DFT results

## Cd2Hg2SeTe3 in P3m1
MACE-MPA-0 (machine-learned potential) results
frequency of the lowest Γ-point optical mode (negative values denote imaginary frequencies): 20.67 cm^-1

## Cu$_2$CoHfSe$_4$ in I$\bar{4}$2m
PET-OMat-S (machine-learned potential) results
frequency of the lowest Γ-point optical mode (negative values denote imaginary frequencies): 50.10 cm^-1

## C$_{18}$H$_8$N$_4$O$_2$ in P2$_1$/c, external pressure of 2 GPa
rVV10 results
frequency of the lowest Γ-point optical mode (negative values denote imaginary frequencies): 37.59 cm^-1

## CoNi$_8$ in I4/mmm
EAM (force field) results
frequency of the lowest Γ-point optical mode (negative values denote imaginary frequencies): 176.0 cm^-1